Relaxed structures from a DFT study of BH3 adsorbed on Ru(0001) precovered with 6.9 Cl per nm²

They can include metastable forms and reference structures, such as a clean host or a free molecule. Learned potentials proposed many of the starting structures, and made any amorphous part.

A slab (BCl7H3Ru64), relaxed in rev-vdW-DF2 with the first 32 atoms held:
75
Lattice="10.8425 0 0 -5.4212 9.3898 0 0 0 22.5" pbc="T T F"
Ru 0 1.565 6
Ru 2.711 1.565 6
Ru 5.421 1.565 6
Ru 8.132 1.565 6
Ru -1.355 3.912 6
Ru 1.355 3.912 6
Ru 4.066 3.912 6
Ru 6.777 3.912 6
Ru -2.711 6.26 6
Ru 0 6.26 6
Ru 2.711 6.26 6
Ru 5.421 6.26 6
Ru -4.066 8.607 6
Ru -1.355 8.607 6
Ru 1.355 8.607 6
Ru 4.066 8.607 6
Ru 1.355 0.783 8.138
Ru 4.066 0.783 8.138
Ru 6.777 0.783 8.138
Ru 9.487 0.783 8.138
Ru 0 3.13 8.138
Ru 2.711 3.13 8.138
Ru 5.421 3.13 8.138
Ru 8.132 3.13 8.138
Ru -1.355 5.477 8.138
Ru 1.355 5.477 8.138
Ru 4.066 5.477 8.138
Ru 6.777 5.477 8.138
Ru -2.711 7.825 8.138
Ru 0 7.825 8.138
Ru 2.711 7.825 8.138
Ru 5.421 7.825 8.138
Ru 0.015 1.57 10.255
Ru 2.709 1.566 10.271
Ru 5.427 1.559 10.275
Ru 8.131 1.563 10.254
Ru -1.353 3.916 10.25
Ru 1.36 3.913 10.269
Ru 4.07 3.91 10.29
Ru 6.779 3.91 10.265
Ru 0.001 6.236 10.271
Ru -2.695 6.253 10.276
Ru 2.708 6.261 10.278
Ru 5.414 6.261 10.275
Ru -4.065 8.605 10.265
Ru -1.361 8.608 10.266
Ru 1.377 8.615 10.292
Ru 4.063 8.592 10.27
Ru 1.353 0.762 12.322
Ru 4.069 0.785 12.308
Ru 9.466 0.766 12.279
Ru -0.017 3.134 12.327
Ru 5.445 3.131 12.342
Ru 8.128 3.137 12.32
Ru 1.359 5.466 12.322
Ru 6.752 5.461 12.307
Ru -2.722 7.828 12.335
Ru -0.022 7.803 12.289
Ru 5.448 7.839 12.318
Ru 6.773 0.811 12.376
Ru 2.673 3.103 12.353
Ru -1.346 5.505 12.424
Ru 4.067 5.49 12.357
Ru 2.723 7.814 12.383
H 8.297 3.106 14.048
B -1.393 3.835 13.959
H -0.309 3.038 14.052
Cl 5.272 1.185 14.338
Cl 5.626 4.785 14.315
Cl 2.431 6.213 14.322
Cl -1.172 7.054 14.295
Cl -4.318 8.706 14.32
Cl 8.482 0.132 14.357
Cl 2.457 2.873 14.649
H -1.393 4.306 15.069

A slab (BCl7H3Ru64), relaxed in rev-vdW-DF2 with the first 32 atoms held:
75
Lattice="10.8425 0 0 -5.4212 9.3898 0 0 0 22.5" pbc="T T F"
Ru 0 1.565 6
Ru 2.711 1.565 6
Ru 5.421 1.565 6
Ru 8.132 1.565 6
Ru -1.355 3.912 6
Ru 1.355 3.912 6
Ru 4.066 3.912 6
Ru 6.777 3.912 6
Ru -2.711 6.26 6
Ru 0 6.26 6
Ru 2.711 6.26 6
Ru 5.421 6.26 6
Ru -4.066 8.607 6
Ru -1.355 8.607 6
Ru 1.355 8.607 6
Ru 4.066 8.607 6
Ru 1.355 0.783 8.138
Ru 4.066 0.783 8.138
Ru 6.777 0.783 8.138
Ru 9.487 0.783 8.138
Ru 0 3.13 8.138
Ru 2.711 3.13 8.138
Ru 5.421 3.13 8.138
Ru 8.132 3.13 8.138
Ru -1.355 5.477 8.138
Ru 1.355 5.477 8.138
Ru 4.066 5.477 8.138
Ru 6.777 5.477 8.138
Ru -2.711 7.825 8.138
Ru 0 7.825 8.138
Ru 2.711 7.825 8.138
Ru 5.421 7.825 8.138
Ru 1.355 3.904 10.248
Ru 4.07 3.916 10.249
Ru 0.007 1.577 10.282
Ru 2.713 1.561 10.264
Ru 5.429 1.565 10.264
Ru 8.137 1.558 10.268
Ru -1.335 3.908 10.271
Ru 6.78 3.918 10.268
Ru -2.705 6.259 10.279
Ru -0.001 6.251 10.262
Ru 2.72 6.261 10.256
Ru 5.431 6.258 10.266
Ru -4.058 8.598 10.277
Ru -1.352 8.606 10.276
Ru 1.363 8.604 10.267
Ru 4.073 8.606 10.274
Ru 9.502 0.744 12.335
Ru 1.398 0.783 12.32
Ru 4.044 0.782 12.324
Ru 6.761 0.8 12.328
Ru 2.726 3.135 12.314
Ru 5.417 3.091 12.314
Ru 8.171 3.134 12.301
Ru -1.358 5.504 12.323
Ru 1.362 5.451 12.311
Ru 4.108 5.481 12.311
Ru 6.743 5.48 12.34
Ru 0.049 7.822 12.319
Ru 2.677 7.815 12.331
Ru 5.404 7.842 12.324
Ru -0.028 3.119 12.449
Ru -2.697 7.788 12.353
H 2.741 3.371 14.027
B 1.479 3.897 13.963
H 1.502 5.232 14.051
Cl 2.731 0.384 14.342
Cl 6.036 1.933 14.374
Cl -1.469 2.892 14.371
Cl 5.342 5.371 14.382
Cl -1.996 6.445 14.407
Cl 1.358 7.944 14.389
Cl 4.8 8.93 14.387
H 1.14 3.638 15.089

A slab (BCl7H3Ru64), relaxed in rev-vdW-DF2 with the first 32 atoms held:
75
Lattice="10.8425 0 0 -5.4212 9.3898 0 0 0 22.5" pbc="T T F"
Ru 0 1.565 6
Ru 2.711 1.565 6
Ru 5.421 1.565 6
Ru 8.132 1.565 6
Ru -1.355 3.912 6
Ru 1.355 3.912 6
Ru 4.066 3.912 6
Ru 6.777 3.912 6
Ru -2.711 6.26 6
Ru 0 6.26 6
Ru 2.711 6.26 6
Ru 5.421 6.26 6
Ru -4.066 8.607 6
Ru -1.355 8.607 6
Ru 1.355 8.607 6
Ru 4.066 8.607 6
Ru 1.355 0.783 8.138
Ru 4.066 0.783 8.138
Ru 6.777 0.783 8.138
Ru 9.487 0.783 8.138
Ru 0 3.13 8.138
Ru 2.711 3.13 8.138
Ru 5.421 3.13 8.138
Ru 8.132 3.13 8.138
Ru -1.355 5.477 8.138
Ru 1.355 5.477 8.138
Ru 4.066 5.477 8.138
Ru 6.777 5.477 8.138
Ru -2.711 7.825 8.138
Ru 0 7.825 8.138
Ru 2.711 7.825 8.138
Ru 5.421 7.825 8.138
Ru -1.352 3.915 10.249
Ru 0.015 1.569 10.255
Ru 2.709 1.565 10.271
Ru 5.427 1.558 10.275
Ru 8.131 1.563 10.254
Ru 1.36 3.913 10.269
Ru 4.069 3.909 10.288
Ru 6.78 3.91 10.264
Ru 0.001 6.236 10.272
Ru -2.694 6.252 10.277
Ru 2.709 6.261 10.279
Ru 5.414 6.261 10.275
Ru -4.064 8.605 10.265
Ru -1.361 8.607 10.267
Ru 1.377 8.615 10.292
Ru 4.063 8.592 10.27
Ru 1.354 0.762 12.322
Ru 4.072 0.785 12.309
Ru 9.466 0.765 12.28
Ru -0.016 3.134 12.327
Ru 5.446 3.135 12.337
Ru 8.128 3.136 12.319
Ru 1.359 5.465 12.322
Ru 6.753 5.459 12.307
Ru -2.721 7.827 12.337
Ru -0.022 7.802 12.289
Ru 5.447 7.838 12.318
Ru 6.768 0.813 12.376
Ru 2.675 3.102 12.352
Ru -1.346 5.503 12.425
Ru 4.066 5.488 12.357
Ru 2.724 7.815 12.384
H 8.299 3.099 14.046
B -1.394 3.833 13.958
H -0.306 3.04 14.052
Cl 5.628 4.756 14.311
Cl 2.438 6.207 14.32
Cl -1.169 7.044 14.296
Cl -4.305 8.699 14.317
Cl 8.501 0.126 14.361
Cl 5.271 1.122 14.352
Cl 2.464 2.865 14.647
H -1.396 4.301 15.068

A slab (BCl7H3Ru64), relaxed in rev-vdW-DF2 with the first 32 atoms held:
75
Lattice="10.8425 0 0 -5.4212 9.3898 0 0 0 22.5" pbc="T T F"
Ru 0 1.565 6
Ru 2.711 1.565 6
Ru 5.421 1.565 6
Ru 8.132 1.565 6
Ru -1.355 3.912 6
Ru 1.355 3.912 6
Ru 4.066 3.912 6
Ru 6.777 3.912 6
Ru -2.711 6.26 6
Ru 0 6.26 6
Ru 2.711 6.26 6
Ru 5.421 6.26 6
Ru -4.066 8.607 6
Ru -1.355 8.607 6
Ru 1.355 8.607 6
Ru 4.066 8.607 6
Ru 1.355 0.783 8.138
Ru 4.066 0.783 8.138
Ru 6.777 0.783 8.138
Ru 9.487 0.783 8.138
Ru 0 3.13 8.138
Ru 2.711 3.13 8.138
Ru 5.421 3.13 8.138
Ru 8.132 3.13 8.138
Ru -1.355 5.477 8.138
Ru 1.355 5.477 8.138
Ru 4.066 5.477 8.138
Ru 6.777 5.477 8.138
Ru -2.711 7.825 8.138
Ru 0 7.825 8.138
Ru 2.711 7.825 8.138
Ru 5.421 7.825 8.138
Ru -1.347 3.905 10.248
Ru 0.004 1.575 10.276
Ru 2.711 1.553 10.264
Ru 5.424 1.566 10.272
Ru 8.135 1.56 10.267
Ru 1.341 3.921 10.273
Ru 4.085 3.925 10.292
Ru 6.778 3.906 10.251
Ru 2.716 6.249 10.278
Ru -2.695 6.265 10.256
Ru 0.005 6.255 10.268
Ru 5.409 6.26 10.271
Ru -4.063 8.602 10.266
Ru -1.349 8.599 10.273
Ru 1.359 8.606 10.29
Ru 4.07 8.593 10.273
Ru 1.356 0.768 12.329
Ru 4.072 0.782 12.305
Ru 9.465 0.763 12.309
Ru 2.683 3.113 12.29
Ru 5.447 3.105 12.35
Ru 8.137 3.123 12.319
Ru -1.357 5.455 12.324
Ru 1.351 5.485 12.323
Ru 6.754 5.462 12.278
Ru -2.725 7.828 12.327
Ru 2.732 7.818 12.343
Ru 5.447 7.841 12.32
Ru 6.784 0.796 12.358
Ru 0.027 3.119 12.427
Ru 4.067 5.487 12.412
Ru -0.038 7.8 12.352
H 8.189 3.293 14.045
B -1.437 3.913 13.959
H -1.581 5.252 14.051
Cl 8.326 0.104 14.315
Cl 5.089 1.612 14.318
Cl 1.462 2.489 14.296
Cl 2.514 5.976 14.339
Cl -4.099 8.337 14.321
Cl 5.699 4.979 14.361
Cl -0.35 7.732 14.648
H -1.038 3.678 15.072
